Simulation summary

CaLaAlO4 (I4mm) by DFT-r2SCAN => bulk modulus 169 GPa
GaSc6Si2 (#189) by DFT-r2SCAN => specific surface energy of the easiest face in its most favourable termination 1.32 J/m²
paratellurite (TeO2), point defect Y_Te by r2SCAN, against HSE06's band edges => donor energy level below the bottom of the conduction band 3.28 eV, acceptor charge transition level referenced to the VBM 0.88 eV, energy separation between the deepest defect level and the nearest band edge 0.88 eV, defect-related photoluminescence (PL) peak energy 2.47 eV, classical carrier capture barrier ΔEb 1.71 eV
D03-ordered AlFe3, (110) slab by RPBE => RPBE-calculated hydrogen adsorption energy ΔE_H* -0.63 eV, CH3 adsorption energy (RPBE) 0.57 eV, RPBE adsorption energy of H relative to that of CH3 -1.20 eV
Al3VSc2 (#166) by DFT-r2SCAN => degree of elongation of the equilibrium particle shape 1.12, equilibrium morphology flatness 1, area fraction of the dominant facet family in the Wulff shape 43 %, surface energy weighted by Wulff facet area fractions 1.68 J/m², formation energy of a 5-nanometer particle -0.235 eV atom⁻¹, sphericity Ψ of the equilibrium particle shape 0.97
Ag3AsSe3 (#161) by HSE06 with spin-orbit coupling => calculated energy band gap 1.46 eV
NbGa16Bi7S32 (#79) by r2SCANh => calculated energy band gap 1.89 eV
UBaO4 (#57) by DFT-r2SCAN => shear modulus μ 41 GPa, Young's modulus (Y) 108 GPa
AlLu4N3 (#194) by DFT-r2SCAN => calculated energy band gap 0.00 eV
MnOCl (#11) by DFT-HSE06 => calculated energy band gap 2.31 eV
Zn8Mg23CaS32 (#111) by r2SCANh => average volume per atom 22.1 Å3/atom
ordered Mg0.5Cd0.5O (#122) by DFT-r2SCAN => bulk modulus 115 GPa
Al5Cu7Zr (#44) by DFT-r2SCAN => RMS Fermi velocity vF,rms 6.42 10⁵ m/s, plasma frequency along the a axis 5.44 eV, ωp,b 3.96 eV, c-axis plasma frequency 3.92 eV
RhBiSe (#198), (210) slab by DFT-r2SCAN => surface energy per unit area 0.88 J/m²
Co4NbZr (#216), (110) slab by DFT-r2SCAN => surface energy per unit area 2.52 J/m²
Pt9Ca2Ge3 (#15) by DFT-r2SCAN => bulk modulus 173 GPa